r2SCAN meta-GGA gives Cd2S4Si (No. 121) (remark: without LO-TO splitting) a highest phonon wavenumber at q = 0 (without LO–TO splitting) of 529 cm^-1.
DFT-LDA predicts that LaYTl2S4 (P2/m) (remark: doubtful: it includes the strain energy of another functional's geometry) has a ΔE_f of -1.54 eV atom⁻¹.
GGA-PBEsol gives F6SbTl (No. 12) ((001)-plane biaxial strain: -1%) a length of lattice vector a of 8.267 angstrom, a b-axis lattice constant of 6.923 angstrom, a lattice constant c of 5.908 angstrom, a density ρ of 4.734 g/cc, an average distance from each atom to its closest neighbor of 2.019 angstrom and a distance from antimony to the closest atom in its first coordination shell of 1.904 angstrom.
GGA-PBEsol gives Pd3Cu (Pmm2) an intrinsic resistivity at 300 K of 17.0 uOhm cm.
DD-r2SCANH predicts that K2CaCdSb2 (P-4m2) (-1.2% uniaxial strain along [100]) has a calculated smallest direct gap of 1.646 eV.
rev-vdW-DF2 gives Rb2TlTaSe4 (I-42m) a lowest Γ-point phonon frequency excluding acoustic modes (imaginary reported as negative) of 35.11 cm^-1.
SevenNet-0 (machine-learned potential) predicts that CsF6LiSn (No. 149) has a VRH shear modulus G of 9.78 GPa, a Young's modulus E in the Hill approximation of 25.47 GPa, an elastic tensor component C11 of 39.52 GPa, an elastic tensor component C12 of 16.59 GPa, an elastic tensor component C13 of 13.18 GPa and an elastic tensor component C33 of 30.83 GPa.
HSE06 hybrid DFT predicts that In3AuP4 (I-42m) (remark: without LO-TO splitting) has a highest phonon wavenumber at q = 0 (without LO–TO splitting) of 318 cm^-1.